compound; space group; system; expt.; method; remark; surface energy γ [J m⁻²]
NbVSi (001) surface; Pnma; 3.9-Å-thick slab; -; DFT (r2SCAN); -; 2.88
TiV2C2 (11-20) surface; R-3m; 10.3-Å-thick slab; -; HSE03; doubtful: it includes the strain energy of another functional's geometry; 3.56
Ga2Al3As2Sb3; R3m; (11-20) surface, 4.2 Å film; -; DFT-PBEsol; -; 0.50
LaC8 (10-11) surface; P6/mmm; 9.5-Å-thick slab; -; hybrid DFT (HSE06); doubtful: it includes the strain energy of another functional's geometry; 1.57
TiPt7 (100) surface; I4/mmm; 3.9-Å-thick slab; -; hybrid DFT (HSE06); doubtful: it includes the strain energy of another functional's geometry; 2.21
RbHS (100) surface; Cmcm; 12.2-Å-thick slab; -; DFT-PBEsol; -; 0.18
MAX-phase V2CGe (11-20) surface; -; 4.5-Å-thick slab; -; PET-MAD-S 1.6 (machine-learned potential); -; 2.50
fluorite CaF2 (311) surface; -; 6.5-Å-thick slab; CaF2 (Fm-3m): surface energy = 0.45 J/m² (experimental); r²SCAN+D4; -; 1.09
YAlSi2; P-3m1; (10-11) surface, 13.5 Å film; -; DFT-PBEsol; -; 1.52
Hf2CSe MAX phase (11-20) surface; -; 6.8-Å-thick slab; -; PET-MAD-S 1.6 (machine-learned potential); -; 2.20
SrSnS2 (010) surface; P21/m; 8.3-Å-thick slab; -; DFT (r2SCAN); doubtful: it includes the strain energy of another functional's geometry; 0.40
TiPd4Ni3Ge4 (001) surface; P-42m; 12.8-Å-thick slab; -; DFT-PBEsol; -; 0.95